Computed values

Compound & Symmetry & Case & experiment & Functional & Remark & Result \\
\hline
orthorhombic LaWFe & No. 74 & - & - & SevenNet-0 (machine-learned potential) & - & GH 15.33 GPa; Young's modulus (Voigt–Reuss–Hill average) 43.82 GPa; largest normal-mode wavenumber at the simulation cell's Brillouin-zone center 174.9 cm⁻¹; isotropic Poisson ratio (VRH) 0.429; longitudinal acoustic velocity (polycrystalline average) 3.393 km s⁻¹; polycrystalline shear wave velocity 1.194 km s⁻¹ \\
cubic TaCoNiAl & No. 216 & 1 + 1 superlattice & - & PET-OMat-S (machine-learned potential) & - & GH 38.23 GPa; Young's modulus (Voigt–Reuss–Hill average) 107.7 GPa; largest normal-mode wavenumber at the simulation cell's Brillouin-zone center 297.4 cm⁻¹; isotropic Poisson ratio (VRH) 0.409; longitudinal acoustic velocity (polycrystalline average) 4.923 km s⁻¹; polycrystalline shear wave velocity 1.935 km s⁻¹ \\
VWNi8 & Pmmn & 2 + 2 superlattice & - & MACE-MPA-0 (machine-learned potential) & - & GH 84.98 GPa; Young's modulus (Voigt–Reuss–Hill average) 224.4 GPa; isotropic Poisson ratio (VRH) 0.320; longitudinal acoustic velocity (polycrystalline average) 5.636 km s⁻¹; polycrystalline shear wave velocity 2.899 km s⁻¹; θD^el 427.4 K \\
orthorhombic HgAsP & No. 57 & 2 + 2 superlattice & - & PET-MAD-S 1.6 (machine-learned potential) & doubtful: it relaxed to a cell whose proportions differ from the given one's by over 8% & GH 9.98 GPa; Young's modulus (Voigt–Reuss–Hill average) 26.19 GPa; isotropic Poisson ratio (VRH) 0.312; longitudinal acoustic velocity (polycrystalline average) 2.300 km s⁻¹; polycrystalline shear wave velocity 1.202 km s⁻¹; θD^el 137.8 K \\
Ti2Co4CuRh & P4/mmm & 1 + 1 superlattice & - & MACE-MPA-0 (machine-learned potential) & - & GH 99.61 GPa; Young's modulus (Voigt–Reuss–Hill average) 257.8 GPa; stiffness matrix element C11 301.4 GPa; stiffness matrix element C12 131.7 GPa; stiffness matrix element C13 181.1 GPa; stiffness matrix element C33 294.0 GPa \\
tetragonal GeSe2 & No. 122 & - & GeSe2 (amorphous): shear modulus = 11 GPa, Young's modulus = 27.5 GPa & DFT-PBEsol & - & GH 11.31 GPa; Young's modulus (Voigt–Reuss–Hill average) 28.20 GPa; stiffness matrix element C11 35.42 GPa; stiffness matrix element C12 -0.54 GPa; stiffness matrix element C13 21.77 GPa; stiffness matrix element C33 36.70 GPa \\
LiHg2InSe2S2 & P-4 & 2 + 2 superlattice & - & MACE-MPA-0 (machine-learned potential) & - & GH 15.13 GPa; Young's modulus (Voigt–Reuss–Hill average) 39.85 GPa; isotropic Poisson ratio (VRH) 0.317; longitudinal acoustic velocity (polycrystalline average) 3.133 km s⁻¹; polycrystalline shear wave velocity 1.621 km s⁻¹; θD^el 180.4 K \\
orthorhombic TaTiCo2Pt2Al2 & No. 25 & 1 + 1 superlattice & - & EAM (force field) & - & GH 50.87 GPa; Young's modulus (Voigt–Reuss–Hill average) 138.9 GPa; largest normal-mode wavenumber at the simulation cell's Brillouin-zone center 324.1 cm⁻¹; isotropic Poisson ratio (VRH) 0.365; longitudinal acoustic velocity (polycrystalline average) 4.642 km s⁻¹; polycrystalline shear wave velocity 2.137 km s⁻¹ \\